1. monoclinic ZrO2(-111) hydroxylated to 4.5 bridged OH groups/nm², C atom (bonded to 3 H and C) of intact adsorbed HexSH, surface coverage 0.75 nm⁻²: r²SCAN+rVV10 (remark: at best metastable, as a reacted form is lower) shortest bond length C-H 1.09 Å, longest bond length C-H 1.10 Å, bond length C-C 1.53 Å, height above the adsorbate-free surface's top heavy atom 1.7 Å
2. amorphous In-Ga-Zn oxide (In:Ga:Zn = 1:2:1), Ga atom (with a share of the trapped electrons; neighbours O at 1.84, 1.89 and 1.91 Å; nearest metal In at 2.85 Å; 1.7 Å from the defect) at an O vacancy (charge 0; the missing O was bonded to 1 In, 1 Ga and 1 Zn; nearest metals Ga at 1.7 Å, In at 1.8 Å, Zn at 1.9 Å, Ga at 3.7 Å and In at 4.0 Å): r²SCAN ΔSCF (remark: not checked against measurements; a learned potential made the glass) core-level Ga 2p binding-energy shift (relative to its element's mean in the defect-free film) -0.12 eV
3. non-crystalline In–Ga–Zn oxide with [In]:[Ga]:[Zn] = 5:1:6, O atom (bonded to 1 In, 1 Ga and 2 Zn; 2.92 Å from the defect) at an O vacancy (charge 0; the missing O was bonded to 2 In and 2 Zn; nearest metals In at 1.8 Å, In at 1.9 Å, Zn at 2.0 Å, Zn at 2.6 Å and Ga at 3.7 Å): DFT-r2SCAN (remark: not checked against measurements; a learned potential made the glass; with the core hole its sign may differ) initial-state O 1s binding-energy shift (relative to its element's mean in the defect-free film) 0.60 eV, initial-state O 1s binding-energy shift (relative to the same atom without the defect) 0.11 eV
4. product complex of the gas-phase ligand exchange MoCp2Cl2 + Si2H6 → MoHCp2Cl + SiH3SiH2Cl, multiplicity = 1: ωB97X-D3(BJ) Mo-Cl distance (bond that the reaction breaks) 4.64 Å, Mo-Cl Mayer bond order (bond that the reaction breaks) 0.00, Si-H distance (bond that the reaction breaks) 3.10 Å, Si-H Mayer bond order (bond that the reaction breaks) 0.00, Mo-H distance (bond that the reaction forms) 1.66 Å, Mo-H Mayer bond order (bond that the reaction forms) 0.82
5. Si3N4(0001) (β phase, NH2: 6.0 nm⁻², NH: 6.0 nm⁻²), C atom (in a molecule with no bond to the surface; bonded to 3 H and C; one of 4 alike) of intact adsorbed Hf(NEtMe)4, surface coverage 0.67 nm⁻²: r²SCAN+rVV10 bond length C-H 1.09 Å, bond length C-C 1.53 Å, height above the adsorbate-free surface's top heavy atom 7.6 Å
6. α-cristobalite SiO2(101) at a hydroxyl coverage of 4.9 nm⁻² (one OH per silanol Si), reaction O-Ti(OtBu)3* + H2O → O-Ti(OH)(OtBu)2* + tBuOH (co-reactant's ligand exchange; following O-H* + Ti(OtBu)4 → O-Ti(OtBu)3* + tBuOH; the grafted Ti is bonded to one O of the surface), 1.63 nm² supercell: RPBE//r²SCAN+rVV10 (remark: r2SCAN+rVV10 missed its lab check on barriers; a higher saddle may lie on the way) activation barrier (from the adsorbed state) 0.97 eV, transition-state energy (relative to the separated reactants) 0.64 eV, reverse barrier (from the adsorbed products) 0.23 eV, overall barrier (largest rise from any state to a later one, desorption included) 0.97 eV
7. HfAl2O5 with an amorphous structure, reaction Hf-O + H2 → Hf-H + H-O of one molecule with one Hf-O bond, one scissile bond of 1.93 Å selected for a low-lying transition state, with 7 O around the target Hf and 2 Hf around the leaving O, whose other bond is at 150° to it: r²SCAN+rVV10 (remark: this method missed its lab check on reaction energies; a learned potential made the glass; the search is unsure in glasses with a metal; the attacked bond doesn't fully break) free energy of reaction (each gas at 1 bar, 25 °C) 1.69 eV, free energy of reaction (each gas at 1 bar, 400 °C) 2.20 eV, free energy of reaction (each gas at 1 bar, 900 °C) 2.88 eV
8. ferroelectric LiTaO3 (#161), Mn substituting for Ta (MnTa): DFT-r2SCAN Bader charge of the Mn atom (defect charge +2) 2.16 e, Bader charge of the Mn atom (defect charge -1) 2.04 e, Bader charge of the Mn atom (defect charge -2) 1.87 e, Bader charge of the Mn atom (defect charge -3) 1.59 e
9. bare monoclinic-phase HfO2 (-111) substrate, surface O atom (bonded to H and 2 Hf; 0.1 Å above the adsorbate-free surface's top heavy atom) beside reacted CF3COOH (split into C2F3O2 (on Hf) and H (on O)), surface coverage 0.76 nm⁻²: r²SCAN on r²SCAN+rVV10 geometries (remark: other products may be lower) Bader charge of O (ground state) -1.29 e, Bader charge of O (with the core hole, counting its charge) -0.85 e
10. alpha-quartz GeO2 (#152), Al–Y complex (AlGe–YGe), most stable geometry for each charge state: DFT-HSE06 (remark: not checked against measurements) relaxation volume (charge 0) 14.8 Å³, slope of the formation energy with tensile biaxial strain in the (001) plane (charge 0) -119 meV/%, slope of the formation energy with tensile strain under uniaxial stress along [100] (charge 0, minimum over orientations) -108 meV/%, slope of the formation energy with tensile strain under uniaxial stress along [100] (charge 0, maximum over orientations) 20 meV/%
11. Ni(C2H5)Cl adsorbed on Al-terminated Ni2Al3(10-11): optB88-vdW//rev-vdW-DF2 (remark: the same calculation in rev-vdW-DF2 missed its lab check) formation energy (against Ni(s), CH4(g), HCl(g) and H2(g)) -1.58 eV
12. oxidative attack of peracetic acid on the Si–Sn bond of Si(OH)3–SnH3 (a cluster mimicking SiGeSn) in aqueous medium, 3 further explicit waters, etchant at 1 mol/L, a second alternative to the lowest path found, multistep oxidation: PBE0-D3(BJ)/SMD//B3LYP-D4 (remark: this method missed its lab check) Gibbs energy barrier at 25 °C (largest rise from the reactants or any minimum reached first) 74.0 kJ/mol
13. MgZnO2 (Pmc21) with In on 3.12% of the Mg sites (6.6×10²⁰ cm⁻³), ordered alloy, periodic array of neutral dopants, at the undoped r2SCAN lattice, no spin-orbit coupling: LAK on r²SCAN geometries (remark: not checked against measurements) Fermi level above the conduction band edge (undoped host with as many electrons in rigid bands) 0.740 eV, density of states at the Fermi level (undoped host with as many electrons in rigid bands) 1.6e+21 per eV per cm³
14. reaction Rh(acac)(cod)* → Rh(cod)* + acac* on Rh(111) precovered with 11.4 Al per nm², 1.57 nm² cell, acac: acetylacetonate, cod: 1,5-cyclooctadiene: optB88-vdW//rev-vdW-DF2 (remark: the same calculation in rev-vdW-DF2 missed its lab check on clean surfaces' barriers; the layer has a lower arrangement that the search missed; the search may have missed a lower arrangement of the layer) energy of the transition state relative to the gas-phase reactant -4.36 eV
15. 4H-SiC(0001), with one H on each top Si atom, after replacing 12.2 H per nm² by Cl, reaction H(surface) + HCl(g) → Cl(surface) + H2(g), 0.98 nm² cell: rev-vdW-DF2//r²SCAN+rVV10 (remark: r2SCAN+rVV10 missed its lab check on metals; a rebuilt layer, which a real surface needn't reach; on the hexagonally stacked one of this polytype's two terraces) mean reaction energy (from zero up to this coverage) -0.47 eV, mean reaction energy (from 9.2 per nm² up to this coverage) 0.09 eV
16. Ru(C2H5)Cp(CO)2 adsorbed on Ru(10-15) precovered with 8.9 CO per nm², surface cell area 1.69 nm²: r²SCAN+rVV10//rev-vdW-DF2 (remark: the same calculation in rev-vdW-DF2 missed its lab check on clean surfaces) adsorption energy (negative if bound) -3.01 eV